Calculated properties

crystal; system; theory; remark; E_seg at the most stable site vs. the same site type in bulk Al3Sc (negative if bound) [eV]
L1_2-Al3Sc Σ5(210)[001] STGB with interstitial B; 0.89 solute atoms per nm²; GGA-PBEsol; not checked against measurements; -0.97